DFT results

## Ag₅PTe₆ (space group C2/m)
r²SCAN+rVV10 results
ΔH_f: 0.01 eV atom⁻¹

## CaGa₂Al₂ (space group P4/nmm)
r2SCAN meta-GGA results
L*: 81
CIELAB red-green coordinate a*: 2
b* value: -5
colour coordinate C* (CIELAB): 5

## HfV₄S₈ (space group P6₃/mmc)
r2SCAN meta-GGA results
ratio of bulk to shear moduli (K/G): 1.21
longitudinal speed of sound: 5.57 km s⁻¹
transverse wave speed c_T: 3.49 km s⁻¹
Debye sound velocity v_D: 3.85 km s⁻¹
Debye temperature θ_D: 440 K
κ_ph,min: 1.0 W/m·K

## Sc₂CSb (space group P6₃/mmc)
r2SCAN meta-GGA results
average volume per atom: 18.0 Å3/atom

## Mg₂[B₂O₄(OH)](OH) (space group P2₁/c)
r2SCAN meta-GGA results
electron band mass: 0.49 m0

## Sc₃IrO₇ (space group C222₁)
r2SCAN meta-GGA results
Weiss temperature: -135 K

## KZn₂NpCl₈ (space group R3̄)
r²SCAN+U results
ΔH_f: -1.83 eV atom⁻¹

## Ba₅Al₂Ge₇ (space group C2/m)
r2SCAN meta-GGA results
ρλ product along the least favorable axis: 86.7 ×10⁻¹⁶ Ω m²

## SnGeS2 (space group Pmm2)
r2SCAN meta-GGA results
Sn 5s orbital occupancy per atom: 1.9
E_F-referenced center of mass of the occupied Sn 5s partial DOS: -6.12 eV
Sn 5p orbital occupancy per atom: 1.7
Ge 4s orbital occupancy per atom: 1.9
E_F-referenced center of mass of the occupied Ge 4s partial DOS: -7.61 eV
Ge 4p orbital occupancy per atom: 1.9

## ordered CaGa₁.₅Al₀.₅ (space group Fmmm)
r2SCAN meta-GGA results
ΔH_f: -0.51 eV atom⁻¹

## Sc6Co2Ir (space group Immm)
r2SCAN meta-GGA results
average volume per atom: 18.7 Å3/atom

## MgPdCuAu (space group Pmmm)
r2SCAN meta-GGA results
DOS at the Fermi level (SOC included): 0.20 per eV per atom

## KSrPuBr₆ (space group P3̄1c)
r²SCAN+U results
Pu magnetic moment: 4.81 Bohr magnetons

## Pd₆S (space group P3̄1c)
r2SCAN meta-GGA results
L*: 79
CIELAB red-green coordinate a*: 2
b* value: 5
colour coordinate C* (CIELAB): 5

## Mg₅Zn₄ (space group P6₃/mcm)
r2SCAN meta-GGA results
bandwidth of hyperbolic dispersion: 0.00 eV
avg. Im ε_inter for λ from 800 to 2500 nm: 78

## Hf₂WAu (space group P4/mmm)
r2SCAN meta-GGA results
stiffness coefficient c11: 246 GPa
stiffness coefficient c12: 146 GPa
stiffness coefficient c13: 129 GPa
stiffness coefficient c33: 202 GPa
stiffness coefficient c44: 67.3 GPa
stiffness coefficient c66: 55.4 GPa